First-principles data

Calculations on the reaction CH3C(CH2)(CH3)NH2* + O* → CH3C(CH)(CH3)NH2* + OH* on Mo(110) with harmonic transition-state theory on rev-vdW-DF2 (remark: this method missed its lab check on barriers) yield a log10 of the forward rate constant in s⁻¹ (200 °C, per site at unit coverages) of -0.1, a log10 of the forward rate constant in s⁻¹ (300 °C, per site at unit coverages) of 2.2, a log10 of the forward rate constant in s⁻¹ (400 °C, per site at unit coverages) of 3.8 and a log10 of the backward rate constant in s⁻¹ (300 °C, per site at unit coverages) of 6.1.
With harmonic transition-state theory on r2SCAN+rVV10//rev-vdW-DF2, we obtain for Ir(CF<sub>3</sub>C(O)CC(CF<sub>3</sub>)O)* → Ir* + CF<sub>3</sub>C(O)CC(CF<sub>3</sub>)O* on Ir(211) (remark: the same calculation in rev-vdW-DF2 missed its lab check on barriers; the barrier may be too low, as DFT didn't follow the whole path) a log10 of the forward rate constant in s⁻¹ (200 °C) of 3.0, a log10 of the forward rate constant in s⁻¹ (300 °C) of 4.8, a log10 of the forward rate constant in s⁻¹ (400 °C) of 6.0 and a log10 of the backward rate constant in s⁻¹ (300 °C, per site at unit coverages) of 4.5.
With harmonic transition-state theory on optB88-vdW//rev-vdW-DF2, we obtain for loss of one F atom from adsorbed AlH<sub>2</sub>F to the surface, forming AlH<sub>2</sub>* and F*, on Al-terminated RuAl(100) (remark: the same calculation in rev-vdW-DF2 missed its lab check on barriers) a log10 of the forward rate constant in s⁻¹ (200 °C) of 5.0, a log10 of the forward rate constant in s⁻¹ (300 °C) of 6.4, a log10 of the forward rate constant in s⁻¹ (400 °C) of 7.4, a log10 of the backward rate constant in s⁻¹ (300 °C, per site at unit coverages) of 8.3 and a log10 of the reaction probability per collision from the gas (300 °C) of 0.0.
With harmonic transition-state theory on r2SCAN+rVV10//rev-vdW-DF2, we obtain for loss of one F atom from adsorbed SiClF<sub>3</sub> to the surface, forming SiClF<sub>2</sub>* and F*, on Si-terminated CoSi<sub>2</sub>(111) (remark: the same calculation in rev-vdW-DF2 missed its lab check on barriers) a log10 of the forward rate constant in s⁻¹ (200 °C) of 0.4, a log10 of the forward rate constant in s⁻¹ (300 °C) of 2.4, a log10 of the forward rate constant in s⁻¹ (400 °C) of 3.9, a log10 of the backward rate constant in s⁻¹ (300 °C, per site at unit coverages) of -2.2 and a log10 of the reaction probability per collision from the gas (300 °C) of -11.0.